In2AlScO6 (space group R3), -4.5% uniaxial strain along [0001], other dimensions held; PBEsol (remark: doubtful); hole mass (harmonic mean over directions) 3.020 m_e
PbCdMg2O4 (space group P4mm); rev-vdW-DF2 (remark: doubtful: the gap is so narrow that the bands may be inverted); hole mass (harmonic mean over directions) 1.282 m_e
K2TaAsO6 (space group Fm-3m); LDA (remark: doubtful); hole mass (harmonic mean over directions) 1.330 m_e
Ga4NP3 (space group P-4m2), +2.25% shear strain between [100] and [001]; revPBE+D3(BJ); hole mass (harmonic mean over directions) 0.198 m_e; energy relative to the unstrained cell 1.952 meV/atom; shear stress 1.550 GPa
PtSnS4 (space group P3m1), +0.8% biaxial strain in the (0001) plane; WC (remark: doubtful); hole mass (harmonic mean over directions) 1.179 m_e
ordered Mg0.375Zn0.625S0.125Se0.875 (space group Pm), -1.5% biaxial strain in the (010) plane; PBE; hole mass (harmonic mean over directions) 0.385 m_e; energy relative to the unstrained cell 3.534 meV/atom; mean in-plane stress, positive in tension -1.493 GPa
MgZnCl4 (space group C2/m), -0.8% biaxial strain in the (100) plane; PBEsol+D3 (remark: doubtful); hole mass (harmonic mean over directions) 1.248 m_e
ordered WSe1.75Te0.25 (space group Cm), -2.4% biaxial strain in the (100) plane; LDA; hole mass (harmonic mean over directions) 0.584 m_e
manganous chloride (space group C2/m); rev-vdW-DF2 (remark: doubtful); hole mass (harmonic mean over directions) 2.037 m_e
AlB3N3P (space group Pmm2); SCAN; hole mass (harmonic mean over directions) 0.885 m_e
InK3Cl6 (space group Fm-3m); r2SCAN (remark: doubtful); hole mass (harmonic mean over directions) 2.182 m_e
ScAl3O6 (space group Cm), +1% biaxial strain in the (100) plane; PBE; hole mass (harmonic mean over directions) 2.646 m_e; energy relative to the unstrained cell 1.729 meV/atom; mean in-plane stress, positive in tension 3.003 GPa